With r²SCAN, we obtain for Ba1 Zn1 (Pm-3m) a DOS within ~0.2 eV of E_F of 0.743 states/eV per atom and an average Fermi velocity of 6.326 10⁵ m/s.